Relaxed structures from a DFT study of antisite disorder in PtAl2 (Fm-3m); long-range order parameter 0.00, where 1 is ordered and 0 random

They can include metastable forms, forms that only their symmetry keeps from distorting, and reference structures, such as a clean host or a free molecule. Many lattices were held, and may come from another functional. Learned potentials proposed many of the starting structures, and made any amorphous part.

A periodic cell (138 Al and 69 Pt atoms), relaxed in PBEsol with the lattice free:
207
Lattice="6.7151 -8.2367 9.0421 -12.0297 -8.0333 -3.7479 8.601 -8.6388 -11.4712" pbc="T T T"
Pt -3.125 -16.366 -14.805
Al -1.387 -15.44 -13.189
Al -4.365 -15.609 -12.569
Pt -0.677 -13.147 -12.464
Al 4.766 -12.522 -11.628
Al 5.178 -9.932 -11.373
Pt -5.068 -13.385 -11.28
Al -1.466 -17.338 -11.176
Al 1.873 -13.263 -10.901
Pt -2.638 -15.018 -10.76
Al -0.072 -15.085 -10.692
Pt 0.484 -11.237 -10.676
Pt 0.959 -17.42 -10.396
Al 2.596 -10.115 -10.402
Al -1.597 -12.771 -10.19
Al 7.439 -10.099 -9.966
Al 3.395 -16.501 -9.916
Al -6.205 -12.064 -9.369
Pt -3.72 -11.481 -9.395
Al -3.403 -16.841 -9.297
Al 4.937 -14.274 -9.215
Al 4.778 -11.481 -9.124
Pt 7.44 -14.388 -8.917
Al 0.134 -9.498 -8.905
Al 9.167 -12.502 -8.756
Al -4.156 -13.987 -8.731
Pt 0.422 -13.422 -8.701
Al -0.835 -18.034 -8.57
Pt 2.489 -18.291 -8.264
Al 1.159 -15.839 -8.29
Al -1.587 -14.782 -8.145
Al 2.81 -13.056 -7.973
Al 3.429 -9.489 -7.961
Al 4.25 -20.31 -7.946
Al 4.928 -17.552 -7.875
Al -2.015 -12.182 -7.673
Al 6.251 -9.669 -7.614
Pt 3.51 -15.532 -7.386
Al 6.677 -12.486 -7.39
Al 5.248 -7.176 -7.406
Al 0.753 -19.965 -7.272
Al -7.566 -12.701 -7.152
Al -4.879 -11.259 -7.082
Al 11.339 -12.988 -7.024
Al 2.446 -22.416 -6.926
Pt -2.392 -16.71 -6.937
Al -0.893 -7.604 -6.939
Al 0.626 -11.755 -6.71
Pt -1.255 -10.094 -6.675
Pt 1.348 -9.009 -6.713
Pt 7.111 -17.489 -6.524
Al 7.004 -15.019 -6.428
Al 9.24 -11.365 -6.395
Pt -3.169 -14.03 -6.167
Al 4.399 -11.209 -6.102
Pt 4.873 -21.991 -5.997
Al 6.341 -20.033 -5.957
Al 2.39 -17.384 -5.956
Pt 2.825 -20.056 -5.926
Al -0.142 -16.747 -5.923
Al -5.755 -14.24 -5.876
Al 4.524 -13.9 -5.781
Pt -3.03 -7.954 -5.826
Al 1.583 -14.572 -5.642
Al 3.517 -8.391 -5.581
Pt 6.99 -10.798 -5.508
Al 5.057 -16.682 -5.213
Al -4.164 -16.213 -5.205
Al 10.021 -14.906 -5.15
Pt 12.591 -14.147 -5.069
Al -6.72 -10.516 -5.101
Al -2.01 -11.993 -5.039
Pt 5.425 -6.507 -4.997
Pt 0.583 -18.874 -4.761
Al -10.193 -9.127 -4.824
Al 0.765 -7.473 -4.773
Al 1.112 -21.484 -4.663
Pt -4.692 -12.09 -4.719
Al -2.06 -5.917 -4.743
Pt 2.671 -5.895 -4.722
Al 7.969 -13.178 -4.561
Pt -7.544 -12.9 -4.571
Al -1.273 -14.763 -4.527
Al 1.419 -10.265 -4.485
Al -4.352 -9.498 -4.516
Al -4.702 -6.497 -4.507
Pt 10.43 -12.437 -4.42
Pt 0.39 -12.748 -4.307
Al 7.695 -16.667 -4.225
Al -1.631 -9.318 -4.221
Al 6.183 -8.783 -4.221
Al 8.468 -19.363 -4.086
Pt 6.132 -18.586 -3.999
Al 2.907 -12.604 -3.993
Pt -6.708 -8.042 -3.975
Pt 3.366 -18.105 -3.883
Pt 6.078 -14.714 -3.864
Al 0.718 -4.61 -3.862
Pt 3.885 -10.173 -3.753
Al 3.677 -20.695 -3.655
Al -1.415 -17.66 -3.714
Al 5.738 -11.911 -3.673
Al 3.405 -15.43 -3.467
Pt -8.535 -10.416 -3.474
Al 8.479 -10.869 -3.436
Pt 9.955 -16.616 -3.15
Al -3.775 -14.114 -3.236
Al 3.918 -7.529 -3.199
Al -0.705 -20.398 -2.895
Al 10.986 -14.25 -2.722
Al -3.253 -11.306 -2.695
Pt 0.274 -8.813 -2.743
Pt -5.558 -10.31 -2.537
Al -0.489 -11.172 -2.382
Pt -3.254 -6.101 -2.397
Al 1.506 -18.652 -2.318
Al -0.95 -6.733 -2.205
Al 1.705 -6.671 -2.217
Al -5.455 -4.79 -2.223
Al -1.936 -3.587 -2.156
Al 8.18 -15.14 -2.081
Al -0.031 -14.005 -2.081
Al -10.471 -9.627 -2.131
Pt 12.815 -15.823 -1.984
Pt 4.43 -13.205 -1.993
Al -5.065 -7.842 -1.966
Al 2.58 -3.452 -2.006
Pt 7.239 -12.796 -1.904
Al 10.469 -11.724 -1.875
Al 4.869 -18.438 -1.773
Al -1.892 -15.905 -1.769
Pt 5.496 -8.759 -1.836
Pt 1.743 -12.294 -1.715
Al 2.373 -9.726 -1.647
Al -7.826 -8.918 -1.606
Al 5.404 -15.632 -1.51
Pt 3.024 -16.826 -1.385
Pt -7.284 -6.553 -1.366
Pt -0.813 -18.317 -1.307
Pt 0.338 -4.741 -1.313
Al -5.242 -12.497 -1.086
Al 5.685 -11.033 -0.903
Pt 8.456 -10.48 -0.912
Al 2.664 -14.486 -0.838
Al 10.59 -15.874 -0.693
Pt -7.544 -11.278 -0.72
Pt -5.9 -14.892 -0.554
Al -2.051 -12.361 -0.487
Al 3.678 -7.204 -0.535
Pt 9.544 -13.58 -0.438
Al -0.571 -8.802 -0.441
Al 0.765 -16.565 -0.222
Al -5.424 -9.962 -0.067
Pt -4.811 -6.086 -0.058
Al -2.535 -7.04 0.032
Pt 7.179 -15.112 0.218
Pt -1.124 -14.665 0.23
Al 5.161 -13.68 0.415
Al 3.03 -11.77 0.365
Pt 3.853 -9.456 0.36
Al -3.592 -14.674 0.497
Al 0.687 -13.038 0.517
Pt 6.082 -7.315 0.455
Al 2.168 -4.429 0.477
Al 0.317 -6.43 0.592
Al -1.226 -3.987 0.59
Al 7.706 -12.11 0.866
Al -2.945 -9.701 0.852
Al 3.469 -17.494 0.971
Al -3.169 -17.422 1.125
Pt -4.045 -12.038 1.06
Al -0.224 -10.724 1.206
Al 7.836 -9.07 1.175
Al -0.726 -18.344 1.253
Pt 5.259 -11.553 1.558
Al -6.778 -11.523 1.633
Al 2.047 -8.492 1.715
Al 4.439 -5.512 1.724
Al 2.497 -14.668 1.754
Al 9.081 -14.646 1.835
Al -5.765 -14.014 1.821
Pt 1.065 -16.999 2.347
Al 5.217 -9.025 2.333
Al -1.96 -13.141 2.352
Al -1.21 -8.25 2.412
Pt 2.043 -5.958 2.497
Al -1.435 -16.094 2.791
Al 1.729 -12.04 2.848
Pt 0.223 -14.229 2.857
Pt 6.725 -13.577 2.909
Pt -2.034 -10.746 3.02
Al 9.466 -11.898 3.193
Pt 7.389 -10.509 3.172
Pt 0.649 -9.771 3.333
Al -3.858 -14.891 3.525
Al 5.227 -11.409 4.092
Al 0.765 -7.427 4.12
Al 3.746 -7.005 4.179
Al 2.801 -9.697 4.592
Pt 3.073 -12.193 4.933
Al 6.074 -8.698 4.931
Pt 0.114 -11.945 4.966
Al -1.238 -14.028 5.318
Pt 7.032 -10.598 6.17
Al 3.468 -8.066 6.735
Pt 2.365 -10.458 7.051
Al 5.727 -9.095 7.698

A periodic cell (138 Al and 69 Pt atoms), relaxed in PBEsol with the lattice free:
207
Lattice="9.4741 9.2087 -6.5322 -11.7463 8.7431 -2.6336 -0.6713 7.9206 13.3846" pbc="T T T"
Al 5.47 12.167 -6.811
Al 7.608 10.537 -6.717
Al -3.225 16.396 -6.671
Al -1.619 14.298 -6.31
Al 0.866 15.123 -6.152
Pt 0.516 11.751 -5.553
Pt -3.522 12.934 -5.537
Al 2.416 10.089 -5.226
Al -1.061 16.82 -4.861
Pt 2.354 13.813 -4.728
Al 5.477 10.462 -4.561
Al -0.318 9.519 -4.483
Al -1.623 11.807 -4.326
Al 4.884 13.365 -4.282
Al -3.632 15.241 -4.327
Al -5.627 13.323 -4.155
Al 8.217 10.29 -4.067
Pt -3.221 19.164 -4.143
Pt -6.132 15.724 -3.759
Al -0.226 14.296 -3.726
Al 5.648 6.62 -3.596
Al -9.331 9.891 -3.508
Pt 3.502 11.535 -3.523
Al -5.016 9.443 -3.256
Pt -6.859 11.469 -3.085
Pt 4.296 8.86 -2.903
Al 1.139 12.122 -2.925
Pt -0.232 7.642 -2.782
Al -3.182 13.119 -2.778
Pt 1.605 9.625 -2.668
Al 2.476 15.375 -2.704
Al -4.421 17.267 -2.583
Al 6.689 8.943 -2.475
Al -1.78 18.027 -2.534
Pt -2.831 10.558 -2.43
Al 7.675 12.685 -2.437
Pt 0.037 16.385 -2.43
Al -2.65 8.042 -2.324
Al 2.388 7.132 -2.206
Al 1.573 3.55 -2.074
Al -7.83 13.796 -2.123
Pt 3.629 5.006 -1.987
Al -0.586 5.246 -2.028
Al -2.265 20.686 -1.993
Pt -2.667 15.556 -1.857
Al -3.291 5.317 -1.805
Al -9.21 7.438 -1.735
Pt -0.971 12.816 -1.659
Pt -9.279 11.712 -1.629
Al -5.027 14.529 -1.642
Al -0.54 10.138 -1.531
Al -7.527 9.965 -1.357
Al -4.983 11.672 -1.444
Al -6.359 7.633 -1.252
Al 5.322 14.099 -1.347
Pt 0.193 19.199 -1.263
Pt 2.847 13.413 -1.214
Al 3.361 10.985 -1.124
Pt -6.941 15.888 -0.911
Al 1.829 17.288 -0.87
Al 0.62 14.57 -0.807
Pt 4.105 16.223 -0.773
Al -10.382 9.52 -0.632
Pt 1.38 5.387 -0.289
Pt -4.099 7.311 -0.3
Al 0.049 7.443 -0.332
Al -5.483 5.198 -0.141
Al 4.161 8.765 -0.099
Al -3.314 9.743 -0.086
Al 6.792 11.238 -0.104
Al -1.161 16.799 -0.062
Al 0.902 12.037 0.047
Al -4.249 16.677 0.049
Al -2.966 13.872 0.162
Al -4.074 19.683 0.162
Al 0.016 3.259 0.303
Pt 1.644 9.54 0.301
Pt -8.335 8.477 0.464
Al -1.473 19.667 0.511
Al -2.454 22.162 0.469
Al -2.198 5.679 0.644
Pt 4.83 12.427 0.667
Al 7.184 13.771 0.698
Al -8.1 14.611 0.776
Al -8.908 11.206 0.898
Pt -4.555 11.74 1.037
Al -7.151 17.633 1.041
Al 2.923 14.124 1.131
Pt -5.258 14.526 1.065
Al -0.81 9.332 1.172
Al -6.154 9.857 1.204
Al 1.192 18.975 1.209
Al 2.316 7.269 1.296
Pt -0.751 13.728 1.269
Pt 0.922 16.09 1.255
Al -6.408 7.089 1.45
Al 3.324 16.848 1.446
Pt -2.207 3.227 1.47
Al -2.042 11.621 1.505
Pt 5.844 9.74 1.615
Pt 5.306 15.094 1.689
Pt -2.767 17.907 1.676
Al 3.217 10.95 1.867
Al -6.859 12.538 1.878
Al -3.845 7.565 2.092
Pt -0.561 21.377 2.112
Al 1.124 5.012 2.153
Pt 0.533 11.305 2.445
Al -1.23 16.168 2.618
Al -8.293 9.046 2.939
Al -4.058 16.091 2.89
Pt 0.395 2.843 2.97
Al -0.968 7.257 2.963
Al 1.281 9.03 3.018
Al -6.648 15.355 2.968
Al 6.881 16.537 3.04
Al -4.479 19.176 2.969
Pt -2.801 5.542 3.136
Al -4.039 10.429 3.143
Al 6.498 13.606 3.283
Al -2.098 13.762 3.347
Pt -5.836 8.636 3.433
Al -4.756 13.288 3.398
Al 0.722 13.597 3.419
Pt 2.754 15.056 3.429
Al -1.402 19.138 3.399
Al -9.145 11.815 3.527
Al -9.267 14.608 3.496
Al 1.252 17.11 3.519
Pt 4.596 17.256 3.503
Al -2.79 21.513 3.648
Al -1.393 10.083 3.651
Pt 5.339 11.499 3.65
Pt 1.031 19.617 3.737
Pt 1.345 6.735 3.929
Pt -6.119 17.509 4.068
Pt -3.02 8.25 4.292
Pt 2.696 10.555 4.312
Al -2.876 25.353 4.339
Pt -7.266 13.256 4.363
Al 3.372 12.952 4.512
Al -6.794 10.709 4.641
Al 0.633 4.402 4.898
Al 3.005 18.564 5.034
Pt -0.761 22.093 5.034
Al 7.941 15.092 5.072
Al 4.622 15.313 5.107
Al -3.138 12.023 5.232
Al -0.351 15.771 5.183
Pt -1.343 5.968 5.406
Al -7.727 15.732 5.423
Al -5.019 20.646 5.421
Al 0.531 11.298 5.453
Al -2.949 15.079 5.462
Pt -0.98 13.399 5.637
Al -7.916 18.547 5.593
Al 2.809 8.525 5.731
Pt -5.384 14.984 5.74
Al -0.036 8.089 5.778
Pt 6.471 13.151 5.821
Al 0.154 18.312 5.764
Al 4.672 10.942 5.94
Al -4.499 17.426 5.913
Al -4.709 9.543 5.978
Pt 1.95 16.477 6.012
Al 1.223 20.804 6.043
Pt -1.584 10.076 6.079
Al -2.474 19.631 6.102
Al -5.621 12.506 6.263
Al -8.692 12.317 6.378
Pt -1.969 17.145 6.536
Pt 4.731 17.475 6.456
Al 1.323 14.011 6.598
Pt -7.126 20.841 6.713
Al -2.914 7.527 6.757
Pt 2.535 11.818 6.952
Al 6.307 15.505 7.242
Al 4.438 13.45 7.254
Al 0.159 5.64 7.401
Al -9.079 16.502 7.538
Al -1.852 12.121 7.724
Pt 1.545 7.787 7.825
Al -1.141 14.889 7.831
Al -6.859 14.678 7.899
Pt -8.843 18.904 7.89
Al -4.172 15.5 8.02
Al 3.567 15.882 7.982
Al -6.289 18.84 8.002
Pt -3.397 9.952 8.191
Al -0.938 9.022 8.283
Pt -7.093 12.163 8.312
Pt -4.061 17.959 8.251
Al 1.201 10.455 8.648
Pt 1.18 15.488 8.689
Al -4.561 12.324 8.833
Al -5.864 10.079 8.933
Al 2.154 13.178 9.062
Al -10.448 14.558 9.175
Pt -2.793 13.871 9.392
Al 0.075 7.01 9.774
Pt -1.127 11.089 9.874
Pt -8.211 15.9 9.858
Pt -5.543 14.78 10.147
Al -8.018 13.326 10.339
Al -3.493 10.108 10.721
Pt -5.962 11.783 11.097
Al -0.713 9.132 11.341

A periodic cell (138 Al and 69 Pt atoms), relaxed in PBEsol with the lattice free:
207
Lattice="11.2975 -3.4838 8.4085 2.8341 15.5019 -0.6507 -5.7225 2.4574 13.7741" pbc="T T T"
Al 1.229 4.786 0.889
Al 0.787 0.429 1.385
Al 1.842 11.242 1.557
Pt 3.477 13.403 1.559
Pt 1.831 8.764 1.778
Pt 1.933 2.619 1.893
Pt 2.951 5.783 2.6
Al 0.535 6.802 3.031
Al 3.719 0.805 3.144
Al 2.337 15.017 3.118
Al 0.159 9.438 3.543
Al 3.246 8.056 3.624
Pt 5.587 7.202 3.741
Al 1.304 4.344 3.787
Al 5.227 9.97 3.808
Al 3.703 12.336 3.835
Al 7.111 13.36 3.77
Pt 4.938 14.724 3.782
Al 3.894 3.711 3.88
Al 1.132 1.617 4.061
Al 0.559 11.935 4.5
Al 7.528 8.476 4.853
Pt 0.585 14.345 4.971
Pt 6.838 11.243 5.237
Pt 9.179 13.053 5.196
Al 5.852 5.57 5.542
Al 5.909 0.222 5.605
Al 3.027 10.099 5.551
Al 8.312 3.892 5.664
Pt 0.173 5.698 5.741
Al 3.162 14.833 5.67
Al 3.215 1.019 5.834
Al 1.7 7.765 5.804
Al 11.26 11.763 5.835
Al -0.306 3.127 5.948
Pt 2.21 3.307 5.887
Pt 0.446 10.003 6.055
Al 4.443 7.793 6.183
Al -0.979 7.966 6.194
Pt 2.468 12.403 6.21
Al 4.839 3.178 6.292
Al 4.945 12.536 6.297
Al 8.917 10.748 6.616
Al 10.385 1.888 6.942
Al 3.142 5.502 6.923
Al 7.372 13.373 6.871
Pt -1.523 1.218 7.034
Al 9.204 7.838 7.005
Pt 6.784 7.333 7.182
Al 6.398 9.859 7.166
Al 1.181 14.358 7.435
Pt 2.536 -0.511 7.592
Al 7.237 1.974 7.588
Pt 6.685 4.408 7.576
Al -1.449 5.136 7.804
Al 0.797 11.756 7.947
Al 0.953 1.358 8.032
Al 0.723 6.674 8.049
Pt 8.997 0.061 8.054
Al 4.723 0.83 8.118
Al 1.129 3.961 8.085
Al -0.589 16.29 8.121
Al 7.275 -1.864 8.245
Al 9.111 4.471 8.2
Al 11.473 5.971 8.265
Pt 11.216 8.479 8.328
Al 3.615 11.136 8.322
Al 12.885 10.302 8.369
Pt 9.748 -2.798 8.493
Pt 4.703 8.812 8.58
Al -0.047 9.213 8.56
Al 3.482 14.258 8.655
Pt 8.428 9.621 8.8
Pt 5.508 12.828 8.805
Pt 11.22 3.405 8.923
Al 4.57 3.824 8.98
Pt -0.671 13.698 9.031
Pt -1.574 7.267 9.143
Al -1.073 2.668 9.173
Pt 8.933 6.676 9.23
Al 2.413 8.063 9.388
Pt 2.46 5.406 9.474
Al 8.561 11.965 9.483
Pt 5.216 -1.192 9.738
Al 7.049 0.401 9.768
Al 4.603 6.513 9.781
Al 6.787 7.826 9.766
Al 10.551 -0.781 9.942
Al 9.561 1.846 9.893
Pt 1.705 10.476 9.911
Al 6.26 10.578 9.855
Al 11.321 12.18 9.929
Al 2.868 -0.021 10.12
Al 7.109 4.867 10.069
Al -0.781 11.338 10.134
Al 1.366 15.054 10.224
Pt 4.61 1.817 10.365
Al -0.038 5.586 10.369
Pt -2.356 4.528 10.478
Pt 0.466 1.139 10.562
Al 9.994 8.391 10.616
Pt -0.881 16.14 10.641
Al 2.346 2.954 10.705
Pt 11.928 9.852 10.75
Al 3.978 9.597 10.898
Al 4.243 12.371 10.942
Pt 9.576 4.541 11.046
Pt 7.454 2.444 11.096
Pt 6.809 12.823 11.313
Al 1.332 12.429 11.384
Pt 9.645 13.412 11.442
Al -1.445 13.674 11.546
Al -1.637 7.845 11.674
Pt 7.792 9.112 11.68
Al -1.795 2.31 11.825
Pt 3.17 7.309 11.823
Pt 6.032 6.331 11.901
Al 9.724 10.799 11.897
Al 1.491 9.213 12.026
Al 4.9 -0.169 12.147
Pt 10.134 0.519 12.087
Pt 1.626 4.943 12.097
Al 8.555 6.589 12.15
Pt -4.097 8.227 12.346
Pt 2.594 0.98 12.425
Al 4.107 4.683 12.403
Al 3.042 15.716 12.514
Al 7.575 0.333 12.55
Al 6.111 10.825 12.588
Al 9.358 -1.806 12.693
Pt 0.606 14.567 12.713
Al 6.862 4.138 12.846
Al -0.782 11.186 12.753
Al 5.392 14.246 12.833
Al 9.287 2.789 12.851
Al -0.826 4.799 12.894
Pt 3.079 13.248 12.928
Pt 5.065 2.367 13.046
Al -1.033 16.457 13.04
Pt 0.425 2.638 13.065
Al -3.482 4.629 13.113
Al 5.054 8.389 13.107
Pt -2.971 12.406 13.156
Al 1.117 6.856 13.479
Pt -0.296 8.929 13.631
Al 7.7 12.891 13.61
Al 3.625 10.947 13.767
Al 10.279 12.794 13.799
Pt -2.085 6.724 13.929
Al -2.734 9.547 14.056
Al 7.644 9.14 14.151
Pt -2.255 2.837 14.353
Al 6.789 6.536 14.392
Pt 2.674 8.742 14.409
Al -1.274 13.839 14.365
Pt 4.186 6.312 14.452
Al 6.763 1.791 14.616
Al 1.79 4.124 14.551
Al 1.179 12.884 14.554
Al 3.557 1.124 14.699
Al 9.957 10.225 14.938
Al 9.387 7.145 14.986
Al 4.514 3.786 15.071
Al 4.242 13.219 15.137
Al 8.342 -0.197 15.184
Pt 2.351 15.026 15.206
Al 6.167 11.31 15.317
Pt -0.903 11.508 15.256
Pt 6.442 14.379 15.252
Al 0.243 16.306 15.258
Al 0.197 2.015 15.479
Al 1.232 10.395 15.482
Al 7.951 4.078 15.566
Pt -0.734 4.994 15.706
Pt 1.775 6.294 15.814
Al -0.345 7.627 15.831
Al 4.859 8.657 15.818
Al 6.044 -1.009 16.197
Pt 5.989 5.311 16.4
Pt 3.603 10.997 16.503
Pt 2.723 2.487 16.571
Al 8.479 8.959 16.884
Al 1.605 0.17 17.129
Al 7.196 1.734 17.137
Al 2.127 8.496 17.069
Al 2.607 13.32 17.141
Al 1.063 4.402 17.306
Pt 8.753 6.567 17.445
Pt 3.913 6.833 17.433
Al 6.611 13.271 17.433
Pt 6.323 10.109 17.521
Al 4.526 0.755 17.6
Al 4.696 3.678 17.826
Al 6.372 7.448 17.793
Al 8.439 11.504 17.843
Al 7.399 4.679 18.29
Al 7.007 -0.555 18.71
Al 4.348 8.942 18.738
Al 4.689 11.699 18.719
Pt 2.562 3.865 19.183
Al 2.648 1.435 19.365
Al 6.819 2.544 19.614
Al 8.157 13.69 19.728
Al 7.863 7.042 19.941
Pt 5.188 6.933 20.052
Al 6.922 10.387 20.083
Al 5.027 0.95 20.419

A periodic cell (138 Al and 69 Pt atoms), relaxed in PBEsol with the lattice free:
207
Lattice="11.2221 -3.4518 8.3769 2.8743 15.541 -0.6528 -5.7394 2.4513 13.8028" pbc="T T T"
Al 1.288 4.887 0.957
Al 0.871 0.428 1.352
Al 1.932 11.31 1.542
Pt 3.557 13.463 1.503
Pt 1.975 2.661 1.843
Pt 1.878 8.831 1.834
Pt 3.023 5.88 2.628
Al 2.433 15.085 3.085
Al 3.821 0.834 3.192
Al 0.606 6.943 3.158
Al 3.267 8.128 3.702
Pt 4.958 14.842 3.746
Al 1.389 4.437 3.797
Pt 5.586 7.243 3.771
Al 5.221 10.06 3.772
Al 3.711 12.459 3.819
Al 7.066 13.344 3.769
Al 3.943 3.782 3.906
Al 1.112 1.725 4.017
Al 0.598 12.056 4.481
Al 7.5 8.519 4.891
Pt 0.618 14.466 4.954
Pt 9.181 13.117 5.146
Pt 6.855 11.262 5.233
Pt 8.183 1.467 5.441
Al 2.934 10.208 5.407
Al 5.839 0.237 5.556
Al 5.752 5.642 5.625
Pt 0.186 5.795 5.653
Al 3.2 14.897 5.668
Al 8.225 3.934 5.76
Al 3.16 1.048 5.869
Pt 2.215 3.346 5.892
Al 1.635 7.893 5.944
Pt 0.373 10.087 5.942
Al -0.322 3.177 6.003
Al 4.395 7.897 6.222
Pt 2.485 12.483 6.222
Al 4.842 3.165 6.31
Al 4.96 12.546 6.311
Al 8.928 10.785 6.633
Al 7.375 13.425 6.809
Al 3.057 5.585 6.889
Al 10.311 1.973 7.017
Pt -1.515 1.222 7.072
Al 9.148 7.787 7.078
Al 6.385 9.932 7.197
Pt 6.725 7.376 7.262
Al -1.626 5.445 7.447
Al 1.16 14.378 7.423
Pt 2.519 -0.508 7.615
Pt 6.614 4.443 7.627
Al 7.189 1.999 7.707
Al 0.705 11.77 7.854
Pt 8.938 0.063 8.004
Al 0.917 1.371 8.048
Al 0.573 6.683 8.044
Al 1.11 3.993 8.078
Al -0.588 16.328 8.122
Al 7.226 -1.88 8.185
Al 4.678 0.915 8.206
Al 9.045 4.554 8.247
Al 11.454 6.035 8.316
Pt 11.181 8.546 8.296
Al 12.872 10.357 8.291
Al 3.578 11.187 8.312
Pt 9.722 -2.792 8.386
Al -0.149 9.192 8.417
Pt 4.687 8.877 8.603
Al 3.482 14.257 8.645
Pt 8.403 9.635 8.784
Pt 5.525 12.851 8.822
Al 4.463 3.87 8.958
Pt -0.725 13.719 8.982
Pt 11.109 3.501 9.078
Al -1.084 2.783 9.196
Al 2.37 8.103 9.228
Pt -1.648 7.201 9.283
Pt 2.394 5.476 9.442
Pt 8.948 6.707 9.405
Al 8.568 11.997 9.422
Pt 5.107 -1.193 9.697
Al 4.561 6.547 9.709
Al 10.567 -0.781 9.779
Al 7.043 0.272 9.815
Pt 1.623 10.471 9.806
Al 11.374 12.283 9.844
Al 9.516 1.794 9.898
Al 6.747 7.872 9.854
Al 6.235 10.62 9.879
Al 2.797 0.038 10.114
Al 7.025 4.936 10.08
Al -0.785 11.356 10.095
Al 1.344 15.052 10.184
Al -0.021 5.559 10.421
Pt 4.473 1.975 10.475
Pt 0.399 1.119 10.565
Pt -2.351 4.557 10.642
Al 10.008 8.551 10.617
Pt -0.873 16.169 10.633
Al 2.144 2.97 10.658
Pt 11.965 9.968 10.691
Pt 7.34 2.457 10.919
Al 3.889 9.658 10.882
Al 4.334 12.42 10.971
Pt 9.397 4.541 11.301
Al 1.426 12.412 11.318
Pt 9.7 13.53 11.294
Pt 6.91 12.752 11.399
Al -1.427 13.676 11.535
Pt 7.813 9.319 11.623
Al -3.382 10.587 11.56
Al 11.299 6.192 11.72
Pt 3.063 7.378 11.728
Al -1.662 7.956 11.72
Al 9.75 10.971 11.848
Al -1.794 2.293 11.855
Pt 5.829 6.236 11.9
Al 1.374 9.186 11.895
Pt 10.225 0.349 11.999
Al 4.796 -0.259 12.11
Al 4.191 4.224 12.148
Pt 1.713 4.952 12.143
Al 8.335 6.787 12.11
Pt 2.564 0.973 12.444
Pt -4.126 8.359 12.46
Al 3.05 15.731 12.484
Al 7.38 0.393 12.607
Al 6.001 10.787 12.625
Al 9.292 -1.827 12.717
Al -0.699 11.241 12.743
Pt 0.649 14.526 12.671
Al 9.17 2.43 12.76
Al 7.034 4.162 12.803
Al 5.428 14.263 12.839
Pt 3.115 13.253 12.933
Al -0.772 4.805 12.962
Al -0.922 16.466 13.037
Pt 5.276 2.128 13.12
Pt 0.443 2.636 13.093
Al -3.431 4.594 13.126
Al 4.885 8.347 13.124
Pt -2.904 12.412 13.214
Al 1.079 6.874 13.476
Pt -0.267 8.99 13.655
Al 10.218 12.986 13.737
Al 10.104 4.685 13.764
Al 3.545 10.934 13.815
Al 7.629 12.761 13.778
Pt -2.09 6.778 13.928
Pt 3.898 5.883 14.118
Al 7.59 9.048 14.066
Al -2.682 9.65 14.109
Al 6.511 6.528 14.329
Pt -2.213 2.832 14.393
Pt 2.651 8.69 14.447
Al -1.198 13.888 14.371
Al 1.883 4.09 14.577
Al 1.223 12.873 14.569
Al 3.568 1.106 14.693
Al 7.047 2.044 14.713
Al 9.756 10.493 14.866
Al 4.633 3.659 15.046
Al 9.234 7.066 14.953
Al 4.26 13.226 15.151
Pt 2.348 15.029 15.215
Al 6.088 11.175 15.35
Pt -0.877 11.539 15.269
Pt 6.42 14.45 15.265
Al 0.291 16.389 15.297
Al 8.279 -0.189 15.379
Al 0.193 1.984 15.483
Al 8.103 4.518 15.631
Al 1.249 10.396 15.555
Pt -0.795 5.07 15.731
Pt 1.752 6.299 15.811
Al -0.338 7.668 15.833
Al 4.755 8.533 15.872
Al 5.959 -0.942 16.146
Pt 5.85 5.388 16.378
Pt 3.596 11.037 16.548
Pt 2.698 2.476 16.571
Al 8.376 8.975 16.769
Al 1.554 0.163 17.137
Al 2.04 8.447 17.143
Al 2.627 13.346 17.173
Al 7.172 2.013 17.284
Al 1.015 4.403 17.294
Pt 8.654 6.579 17.43
Al 6.566 13.277 17.4
Al 4.499 0.823 17.601
Pt 3.801 6.795 17.567
Pt 6.232 10.071 17.566
Al 4.514 3.857 17.831
Al 6.272 7.467 17.852
Al 8.332 11.485 17.903
Al 7.236 4.761 18.337
Al 6.976 -0.492 18.654
Al 4.253 8.947 18.792
Al 4.665 11.694 18.804
Al 2.581 1.479 19.342
Al 5.503 14.244 19.563
Al 8.149 13.799 19.682
Al 6.753 2.7 19.774
Al 6.86 10.341 20.108
Pt 5.128 6.98 20.164
Al 4.973 0.999 20.361
